r²SCAN gives missing O atom with F added, near the boundary of amorphous ZrO2 on amorphous Al2O3 (0.9 Å from interface 1 on the amorphous Al2O3 side) (remark: one site in one model; includes a wider rearrangement of the stack; not checked against measurements) a dissociation energy for release of a free F atom, defect charge q = +1 in both initial and final states of 7.18 eV, a dissociation energy for release of a free F atom, defect charge q = 0 in both initial and final states of 6.31 eV and an energy released on binding a free F atom, with the Fermi level at the conduction-band minimum of amorphous ZrO2 of 6.31 eV. HSE06 predicts that a Si dangling bond (backed by three Si, a centre of the Pb family) with added F near the interface of SiO2 on Si(001) (model 2) (1.3 Å into the Si from interface 2) (remark: one site in one model; the site was built around H, so may be tight; a lower structure may be missing; not checked against measurements) has a dissociation energy for release of a free F atom, defect charge q = 0 in both initial and final states of 5.38 eV, an E_b vs. free F atom (E_F = E_V of Si, positive if bound) of 5.38 eV, an E_bind (isolated F atom reference, E_F = E_V + E_g/2 of Si, > 0 if bound) of 5.38 eV and a fluorine binding energy referenced to the free atom for a Fermi level at the silicon conduction band edge (positive when bound) of 4.98 eV. HISS gives missing O atom with F added, near the boundary of amorphous Al2O3 on amorphous SiO2 (2.6 Å from interface 1 on the amorphous Al2O3 side) (remark: one site in one model; a nearby site is lower; a lower state of another sort isn't counted; a lower structure may be missing; not checked against measurements) an energy gain on capture of a free F atom (positive if bound), Fermi level at the a-Al2O3 valence band maximum of 3.27 eV and a dissociation energy for release of a free F atom, E_F at midgap of a-Al2O3 of 6.52 eV. HISS predicts that O-site C with added F close to the a-Al2O3/a-InGaZnO4 interface (1.2 Å from interface 1 on the amorphous InGaZnO4 side) (remark: one site in one model; includes a wider rearrangement of the stack; not checked against measurements) has a dissociation energy for release of a free F atom, defect charge q = +4 in both initial and final states of 2.14 eV. HSE06 gives a vacancy on an O site with F incorporated, near the interface of Al2O3 on In0.5Ga0.5As(001) with As termination (5.2 Å into amorphous Al2O3 from interface 1, the upper As-terminated In0.5Ga0.5As(001) face against Al2O3) (remark: one site in one model; not checked against measurements) a dissociation energy for release of a free F atom, defect charge q = +1 in both initial and final states of 6.78 eV. HISS predicts that In-site Sn with added F close to the a-HfO2/a-In2O3 interface (0.3 Å from interface 1 on the amorphous In2O3 side) (remark: one site in one model; not checked against measurements) has a dissociation energy for release of a free F atom, defect charge q = +1 in both initial and final states of 2.11 eV.